compound & symmetry & case & method & remark & result \\
\hline
alpha-aluminum(III) oxide & - & Hf atom occupying an Al lattice site next to a native O interstitial, minimum-energy configuration at every charge state & DFT (r2SCAN) & one charge would lose its carrier to a band; not checked against measurements & ε(1+/2+) − E$_{v}$ 0.00 eV; pressure dependence of the (+2/+1) level above E$_{V}$, d(E$_{T}$ − E$_{V}$)/dP -4 meV/GPa; d(E$_{C}$ − E$_{T}$)/dp, +2/+1 level 53 meV/GPa \\
interstitial O at the Σ9 (221)[1-10] symmetric tilt grain boundary in fluorite CoSi2 & - & areal solute density 1/1.27 nm⁻² & RPBE & not checked against measurements & change in Griffith work of interfacial separation per solute atom (Rice-Wang, negative if embrittling), solute kept at the site where cleavage finds it -1.39 eV \\
Ruddlesden–Popper (RP) compound Ba$_{5}$Sn$_{4}$O$_{13}$ & - & σ = 0, I4/mmm, ideal-RP-cell axes a ≤ b, monodomain, 0 K, clamped (fixed-strain) response & DFT (LDA) & - & static dielectric constant ε$_{0}$ in the a direction 20.6; static dielectric constant along b 20.6; ε$_{c}$(0) 16.9 \\
Ga-Zn-O in the amorphous phase (Ga:Zn at. ratio 1:1) & - & O atom (bonded to 1 Ga and 3 Zn; 3.27 Å from the defect) at an O vacancy (charge 0; the missing O was bonded to 1 Ga and 2 Zn; nearest metals Zn at 1.4 Å, Ga at 1.7 Å, Zn at 1.9 Å, Ga at 3.1 Å and Ga at 3.4 Å) & DFT (r2SCAN) & such values missed their lab check; a learned potential made the glass & ¹⁷O NMR quadrupolar coupling parameter C_Q 1.74 MHz; quadrupole asymmetry parameter η 0.45 \\
silicon (space group Fd-3m) substitutionally doped with oxygen to 3.9×10²⁰ atoms/cm³ (0.781 atomic percent) & - & neutral dopant superlattice, r2SCAN cell parameters of the undoped host, mm2 (C$_{2v}$) symmetry at the dopant, SOC excluded & TASK on r2SCAN geometries & not checked against measurements; other states lie between the host-like edges & theoretical dopant-induced band-gap change ΔE$_{g}$ between host-derived band edges 0.046 eV \\
hydroxylated (001) surface of anatase TiO$_{2}$ with 4.7 terminal OH groups per nm² & - & surface Ti atom (bonded to 6 O; 1.5 Å below the adsorbate-free surface's top heavy atom) beside intact adsorbed Si(nPr)Cl3, adsorbate coverage of 0.78 per nm² & r2SCAN+rVV10 & the real surface's full reconstruction is left out & Ti-O bond length (min) 1.81 Å; maximum bond distance r$_{max}$(Ti–O) 2.15 Å \\
first transition state in the aqueous cleavage of the Ge-O bond of Ge(OH)3-OSiH3 (a cluster model of SiGe's oxide) by F⁻ & - & 4 further explicit waters, etchant at 1 mol/L, associative path; at this point: Ge-F forms & B3LYP-D4/C-PCM & - & interatomic distance r(Ge-O) for the bond to the departing group 1.796 Å; absolute value of the imaginary frequency 106 cm-1; d(Ge–F) of the forming bond 2.500 Å; ∠(incoming group···central atom–leaving group) 169 deg \\
monoclinic gallium sesquioxide & - & Cl atom occupying an O lattice site next to a N atom occupying an O lattice site, charge +1, spin 1/2, on the O site with 3 Ga at a mean 1.91 Å and the O site with 3 Ga at a mean 1.87 Å, about C1 symmetry, nucleus: Ga with 1 N at 1.93 Å, 4 O at 1.93 to 2.12 Å and 1 Cl at 2.41 Å, 1.93 Å from the atom with the most spin & hybrid DFT (HSE06) & - & ⁶⁹Ga quadrupole coupling constant -30.1 MHz; η 0.29; local spin population from Voronoi analysis -0.004 electrons; s-orbital spin population in the atom's PAW sphere -0.007 electrons; PAW-sphere p spin population of the atom -0.008 electrons; d contribution to the site's PAW-sphere spin magnetisation 0.005 electrons \\
Ga-Zn-O in the amorphous phase (Ga:Zn at. ratio 1:5) & - & Zn atom (bonded to 4 O; 3.83 Å from the defect) at interstitial H (charge +1; as a hydroxyl; nearest metals Zn at 2.5 Å, Zn at 2.5 Å, Ga at 2.7 Å, Zn at 2.9 Å and Zn at 3.3 Å) & DFT (r2SCAN) & such values missed their lab check; a learned potential made the glass; the sign means little, as η is near 1 & ⁶⁷Zn NQCC (C_Q) -17.7 MHz; quadrupole asymmetry parameter η 0.94 \\
interstitial K in amorphous W$_{4}$N & - & largest-void insertion with ionic relaxation, mean of the per-site values & DFT (r2SCAN) & this method missed its lab check; a learned potential made the glass; single hops understate the barrier to diffusion & lowest hopping barrier (single jump) 3.41 eV; saddle-point solution energy of the lowest-barrier hop vs. bulk K 7.67 eV \\
zinc-blende GaAs & F-43m & S on As's site next to a vacancy of Ga, net spin 1 μB at charge -1 and 0 μB at charge -2 & DFT (r2SCAN) & such values missed their lab check & 0 K emission peak width (FWHM) for capture of a CBM electron by the -1 charge state 0.11 eV; emission FWHM at 0 K for hole capture in charge state -2 0.08 eV \\
short-circuited Pt(111)/wurtzite Al$_{0.67}$Sc$_{0.33}$N(0001)/Pt(111) capacitor & - & 8 cation planes thick, ordered alloy with zigzag chains of the rarer cation, fcc Pt strained to fit the film, single domain, with 1/3 O added for each outermost cation at its top interface, at the bottom electrode & r2SCAN+rVV10 & this method missed its lab check; an interface reacted; includes any change in the interface's bonding & switching-induced shift of the electron injection barrier (P away from minus toward the electrode) -0.57 eV; effective screening length λ$_{eff}$ -0.024 Å \\
pseudomorphic Al0.25Ga0.75N on GaN(0001) & - & N atom (bonded to 4 Ga at 1.98 to 2.13 Å and 1 Al at 2.21 Å; 4.9 Å from the defect's centre; 1.2 Å into the Al0.25Ga0.75N from the interface at the Ga face (0001) of GaN) at an N vacancy (charge +3; 6.1 Å into the Al0.25Ga0.75N from the interface at the Ga face (0001) of GaN) in a stack & r2SCAN ΔSCF on HSE06 geometries & atoms' shifts narrowly missed their lab check; one small model of the interface; the alloy is an ordered stand-in & N 1s core-level shift relative to the same atom in the defect-free structure 1.17 eV \\
the reaction Ru(acac)2(CO)2* → Ru(CH3C(O)CC(CH3)O)(acac)(CO)2* + H* on Al-terminated RuAl(100) precovered with 2.5 CH3 per nm² & - & 1.61 nm² cell, acac: acetylacetonate & harmonic transition-state theory on RPBE//rev-vdW-DF2 & the barrier may be far too high, as the path may not begin at the reactant's lowest pose; may be too fast, as any rise to the separated fragments isn't counted & log10(k$_{f}$/s⁻¹) at 200 °C -2.1; log10(k$_{f}$/s⁻¹) at 300 °C 0.5; log10(k$_{f}$/s⁻¹) at 400 °C 2.4 \\
Mo(CH$_{3}$NCH$_{2}$) on Si-precovered (17.7 nm⁻²), Si-terminated Mo$_{3}$Si(110) & - & surface cell area 1.35 nm² & r2SCAN+rVV10//rev-vdW-DF2 & the same calculation in rev-vdW-DF2 missed its lab check on clean surfaces; the surface itself rearranges; the search may have missed a lower arrangement of the layer & formation energy taking Mo(s), CH$_{4}$(g), NH$_{3}$(g) and H$_{2}$(g) as the reference states 1.78 eV; ΔΔE_ads vs. clean surface (positive = weaker binding) -0.72 eV \\
aqueous [WOF$_{5}$]⁻ + H⁺ + e⁻ → [WF$_{5}$(OH)]⁻ & - & - & PBE0-D3(BJ)/SMD//B3LYP-D4 with 12 explicit outer waters & the method's mean absolute error on like measurements is 0.19 V; a species often fell apart among outer waters & standard reduction potential on the SHE scale -0.53 V \\
tetragonal niobium monophosphide (NbP) & I4$_{1}$md & free-standing 1.09 nm thick (112) film, thickness: 10 atomic layers, termination: asymmetric (Nb on top), adsorbate: H (ordered, top side only), coverage: 3.4 atoms/nm² & RPBE on rescaled r2SCAN geometries & functionals differ widely on its moments & Fermi-level DOS normalized per conductor atom 0.492 states/(eV atom) \\
Ru(0001)-(2×2)-O (hcp hollow, 1/4 ML) & - & band of the bend of CH bonded to two C and Ru (mixed with the C-C stretch of CH bonded to two C and Ru; the 3rd highest in wavenumber of 5 such; 6 modes per cell) at the reacting site after the step RuCp2 → C10H9Ru* + H* (RuCp2 dissociates at a C-H bond of a ring), cell area 1.0 nm² & rev-vdW-DF2 & not checked against measurements; the product may have lower forms & infrared intensity per cell for polarization perpendicular to the surface 2.5 km/mol \\
a-SiO$_{2}$ with 2.1 OSiMe3/nm² and 2.1 OH/nm² & - & O atom (in C7H6O; bonded to C, and to Si of the surface) of reacted benzaldehyde (turned into C8H9O (with CH3 from the slab, on Si)), adsorbate coverage of 0.69 per nm² & HSE06 ΔSCF on r2SCAN+rVV10 geometries & not checked against measurements; one small patch, and a learned potential made the glass; the surface is metastable, as it has a lower form; other products may be lower & core-level O 1s binding-energy shift (relative to O bonded to C in gaseous benzaldehyde) -0.64 eV \\
reaction MoCp(CO)2(NO)* → Mo(cyclo[CCHCHCHCH])(CO)2(NO)* + H* on Mo(110) precovered with 4.6 NH per nm² & - & surface cell area 1.75 nm² & r2SCAN+rVV10//rev-vdW-DF2 & the same calculation in rev-vdW-DF2 missed its lab check on clean surfaces' barriers; the barrier may be far too high, as the path may not begin at the reactant's lowest pose & transition-state energy relative to the gas-phase reactant -4.66 eV; difference in gas-referenced transition-state energy between the covered and clean surfaces (covered − clean) 0.05 eV \\
wurtzite GaN & P63mc & Mn on Ga's site next to interstitial Li, charge 0, spin 5/2, about Cs symmetry, nucleus: N with 1 Li at 1.94 Å, 3 Ga at 1.94 to 1.95 Å and 1 Mn at 2.15 Å, 2.15 Å from the atom with the most spin & r2SCAN on HSE06 geometries & - & C$_{Q}$(¹⁴N) -1.30 MHz; local spin population from Voronoi analysis 0.069 electrons \\
wurtzite AlN & P63mc & Au on Al's site, charge +1, spin 3/2, about C3v symmetry, nucleus: Al with 4 N at 1.88 to 1.89 Å, 3.14 Å from the atom with the most spin, mean of 3 alike & PBEsol on HSE06 geometries & - & ²⁷Al quadrupolar coupling constant 3.45 MHz; local spin population from Voronoi analysis 0.007 electrons \\
Pd6/Ag(111) & - & lowest-energy structure found, unreacted with the surface & r2SCAN+rVV10 & this method missed its lab check; rests on an intact structure that is metastable against reacting with the surface; this method wrongly makes the bulk metal magnetic & excess energy per atom relative to the bulk metal 0.78 eV \\
ZrSiO4 & I41/amd & Al on Si's site next to interstitial H, charge +1, spin 1/2, about C1 symmetry, nucleus: Zr with 8 O at 2.06 to 2.32 Å, 2.23 Å from the atom with the most spin & hybrid DFT (HSE06) & - & C$_{Q}$(⁹¹Zr) -18.4 MHz; η 0.64; local spin population from Voronoi analysis -0.010 electrons; s-orbital spin population in the atom's PAW sphere -0.002 electrons; PAW-sphere p spin population of the atom -0.001 electrons; d contribution to the site's PAW-sphere spin magnetisation -0.008 electrons \\
indium monophosphide (InP) & - & N atom occupying a P lattice site next to an O atom occupying a P lattice site, charge +1, Cs symmetry, local vibrational mode: the highest of 6, mainly a stretch of In-N & DFT (r2SCAN) & the structure may be metastable in r2SCAN & ν$_{harm}$(¹⁵N) − ν$_{harm}$(¹⁴N) for isotopic substitution of the defect N -15.5 cm-1 \\
2H-moly disulfide & - & Cl atom occupying a S lattice site next to a Re atom occupying a Mo lattice site, 2H stacking, cell parameters taken from experiment, defect charge 0 & DFT (r2SCAN) & such values missed their lab check, which had only other elements & average change in molybdenum 3d binding energy from its perfect-crystal value for 2 atoms 4.2 Å from the defect center (initial-state approximation) -0.04 eV; initial-state S 2p core-level binding-energy shift relative to the perfect crystal (single atom 4.5 Å from the defect center, lower value of the 2 inequivalent sites at that distance) -0.01 eV; initial-state S 2p core-level binding energy shift relative to the pristine crystal for an atom 4.5 Å from the defect center (higher value of 2 inequivalent site types at that distance) 0.07 eV \\
H-terminated Si(110) except at the reaction site & - & reaction GeH4(g) → GeH3* + H* (dissociative adsorption) at two top atoms that face each other across a trough (bare Si and bare Si), 1.25 nm² surface cell & transition-state theory on rev-vdW-DF2//r2SCAN+rVV10 & r2SCAN+rVV10 missed its lab check on barriers; a barrierless path may exist; the saddle may be that of another motion & log10 of the number of barrier crossings per second per free site from the gas at 1 Torr, 400 °C 4.2; log10 of the number of barrier crossings per second per free site from the gas at 1 Torr, 600 °C 3.9; log10 of the number of barrier crossings per second per free site from the gas at 1 Torr, 800 °C 3.7; log10 of the number of barrier crossings per second per free site from the gas at 1 Torr, 1000 °C 3.6 \\
SiH$_{3}$SiHSiH$_{3}$ adsorbed on Si-terminated tetragonal MoSi$_{2}$(112) precovered with 2.4 (CH$_{3}$)$_{3}$CN per nm² & - & surface cell area 1.65 nm² & r2SCAN+rVV10//rev-vdW-DF2 & the same calculation in rev-vdW-DF2 missed its lab check on clean surfaces; the layer rearranges into a higher form than its reference, and a lower one may exist & formation energy with SiH$_{4}$(g) and H$_{2}$(g) as reference states -0.58 eV \\
cleavage of SiH$_{3}$Cl* into SiH$_{3}$* and Cl* on CsCl-structured RuSi(110) with Ru/Si termination and 7.2 preadsorbed Cl per nm² & - & surface cell area 0.97 nm² & rev-vdW-DF2 & this method missed its lab check on clean surfaces' barriers; the saddle has no imaginary mode on a rigid slab; the surface itself rearranges; the layer rearranges into a higher form than its reference, and a lower one may exist & reverse reaction barrier with respect to separately adsorbed products 0.53 eV; transition-state energy relative to the gas-phase reactant 0.08 eV; difference in gas-referenced transition-state energy between the covered and clean surfaces (covered − clean) 0.96 eV \\
Ge & Fd-3m & Au on Ge's site at the 90° Shockley partial, Burgers vector 1/6⟨112⟩, line along ⟨110⟩, glide plane (111), core structure: glide set, with the double-period reconstruction, one defect per 16.1 Å of line & HSE06 on r2SCAN geometries & the same calculation in r2SCAN missed its lab check in Si; an electronic state is unsure & E$_{b}$ to the dislocation (q = -1, E$_{b}$ > 0 attractive) 1.42 eV \\
surface reaction HCOOH_ads → CHOH_ads + O_ads on Rh(211) with 5.6 × 10¹⁴ cm⁻² of preadsorbed Cl & - & surface cell area 1.07 nm² & rev-vdW-DF2 & not checked against measurements & surface reaction energy ΔE, each adsorbate in its own cell 0.74 eV \\
hafnon (hafnium(IV) silicate) & - & Y atom occupying a Hf lattice site next to an O-site vacancy, charge 0, spin 1/2, about Cs symmetry, nucleus: Hf with 7 O at 2.06 to 2.24 Å, 3.14 Å from the atom with the most spin & PBEsol on HSE06 geometries & this charge is never the stable one; the isotropic part lacks core polarization & isotropic hyperfine coupling constant of ¹⁷⁷Hf -0.76 MHz; ¹⁷⁷Hf anisotropic hyperfine parameter b (A∥ = a + 2b) 2.39 MHz \\